Calculated properties

the reaction Co(CO)3(NO)(g) + Si2H6(g) → CoSi2(s) + 3 CO(g) + 3 H2(g) + NO(g) / rev-vdW-DF2 (remark: this method missed its lab check, putting depositions too far uphill) / electronic contribution to the reaction energy: 1.96 eV / reaction free energy at 200 °C with each gas at 1 bar: -1.21 eV / reaction free energy at 300 °C with each gas at 1 bar: -1.81 eV / reaction free energy at 400 °C with each gas at 1 bar: -2.40 eV
gaseous GaMe(tBu), name: (tert-butyl)(methyl)gallium / B2GP-PLYP-D3(BJ)//ωB97X-D3(BJ) (remark: not checked against measurements) / ionisation energy (vertical): 6.64 eV / first adiabatic ionization energy: 5.69 eV / electron affinity (vertical): 0.68 eV / electron affinity E(optimized neutral) − E(optimized anion): 1.07 eV / negative-ion vertical detachment energy: 1.33 eV
adsorbed layer of F atoms on Al/Ni-terminated NiAl(110), surface cell area 0.94 nm² / rev-vdW-DF2 (remark: the surface itself rearranges; lies above a mixture of thinner and denser layers in rev-vdW-DF2; may be far too high, as forms that rebuild the surface were set aside) / work function at an adsorbate density of 14.9 nm⁻²: 5.26 eV / mean atoms-in-molecules (Bader) net charge per adsorbate at 14.9 per square nanometre: -0.89 e
t-ZrO2 (110) slab in vacuum (P42/nmc, 8 cation layers), 2 adsorbed H2O per face per 26 Å² surface unit cell, indices based on a 3.6 × 3.6 × 5.2 Å unit cell / r2SCAN+rVV10 (remark: not checked against measurements) / surface stress σs parallel to the 5.08 Å side of the cell (+ tensile, − compressive): -0.69 N/m / surface stress perpendicular to the 5.08 Å cell edge (tensile positive): 0.24 N/m / magnitude of the shear component of the surface stress along the 5.08 Å axis: 0.01 N/m
gas-phase dissociation 4-FC6H4NH2⁺ → C6H4F⁺ (SMILES Fc1cc[c]cc1) + NH2, parent molecule: 4-fluoroaniline / ωB97M-V//ωB97X-D3(BJ) (remark: not checked against measurements) / ΔE of dissociation at 0 K: 5.32 eV
a-In–Ga–Zn–O with cation ratio In:Ga:Zn = 1:1:2, O atom (bonded to 1 Ga and 2 Zn at 1.84 to 1.94 Å) (the higher in coupling of 2 such), undefected host, quenched structure no. 6 / r2SCAN meta-GGA (remark: such values missed their lab check; a learned potential made the glass) / C_Q(¹⁷O): 5.44 MHz / η (EFG): 0.30
CH3NH2* dissociation into CH2NH2* + H* on ScSi(010) (Sc/Si termination, c < a < b setting) / RPBE//rev-vdW-DF2 / transition-state energy referenced to the vapour-phase reactant: 0.76 eV
a-In–Ga–Zn–O with cation ratio In:Ga:Zn = 3:1:2, Ga atom (bonded to 4 O; 3.89 Å from the defect) at interstitial H (charge -1; as a hydroxyl; nearest metals Ga at 2.4 Å, In at 2.6 Å, In at 2.7 Å, Zn at 3.3 Å and In at 3.6 Å) / LAK on r2SCAN geometries (remark: such values missed their lab check; a learned potential made the glass; it may ionize in a larger cell; metals trap two of the electrons, and in HSE06 such forms are almost never as stable as charge +1) / ⁷¹Ga quadrupole coupling C_Q (eQV_zz/h): 11.5 MHz